Within DFT-r2SCAN, a (10-10)-oriented BeIrCa2 surface (P-3m1, trigonal) is found to have a work function of 2.38 eV.
Within VASP (PBEsol with hybrid band edges), a crystal of ZnTe with phosphorus doping of 10^17.4 per cm³, thermally annealed at 400 °C following 930 °C growth at anion share 0.6 under hydrogen at 10^0 bar (remark: in holes, at the solubility limit) is found to have a log10 of the maximum achievable doping in cm⁻³ of 18.91.
W2Se3S (P2_1/m, monoclinic) was studied in r²SCAN+rVV10, where its magnetic moment per atom equals 0.00 μB per atom.
Ca incorporated into Ga30In6N36 was studied in HSE06 multiphonon capture (equal parabolas, linear coupling) plus radiative capture, where its log₁₀ of the hole capture constant c_p equals -5.19 cm³/s.